crystal & symmetry & system & method & remark & result \\
\hline
Ca2InN & Cmcm & neutral In vacancy, In-rich & r2SCAN & - & formation energy of the unrelaxed defect 1.48 eV \\
orthorhombic PdUGe (100) & Pnma & top layer U, then PdGe & r2SCAN & - & outward displacement of the outermost U atoms relative to the slab centre -0.36 Å \\
GeNb2O6 & Cc & W on Nb's site, site 4a at 0.33 0.26 0.02 & r²SCAN with HSE06 band edges & further charges may be stable & emission linewidth at 300 K for hole capture by the 0 charge state 0.45 eV \\
monoclinic hafnium(IV) oxide & P2$_{1}$/c & lanthanum-for-hafnium substitution paired with a strontium-for-hafnium substitution & HSE06 & - & pair binding energy for Fermi level in the middle of the gap (positive = bound) -0.25 eV; pair binding energy for Fermi level at the conduction band minimum (positive = bound) -0.25 eV \\
tetragonal ordered Cd$_{0.5}$Zn$_{0.5}$Te & P$\bar{4}$m2 & lithium-for-zinc substitution & HSE06 & - & transition level ε(0/−) measured from the VBM 0.06 eV; transition level ε(0/−) measured down from the CBM 1.76 eV \\
Cu3SbSe3 & Pnma & Sb on Cu's site, site 4c at 0.21 0.25 0.05 & r²SCAN with HSE06 band edges & further charges may be stable & transition level ε(2+/0) measured from the VBM 0.55 eV; transition level ε(2+/0) measured down from the CBM 0.77 eV; transition level ε(0/−) measured from the VBM 0.99 eV; transition level ε(0/−) measured down from the CBM 0.33 eV; transition level ε(−/2−) measured from the VBM 1.29 eV; transition level ε(−/2−) measured down from the CBM 0.03 eV \\
BaNO3Cl & No. 62 & K-for-Ba substitution & r²SCAN with HSE06 band edges & further charges may be stable & transition level ε(0/−) measured from the VBM 1.80 eV; transition level ε(0/−) measured down from the CBM 3.10 eV \\
beta-silver vanadium trioxide & Cm & molybdenum-for-vanadium substitution, 2a (0.42, 0, 0.64) & r²SCAN with HSE06 band edges & further charges may be stable & emission linewidth at 300 K for hole capture by the 0 charge state 0.37 eV \\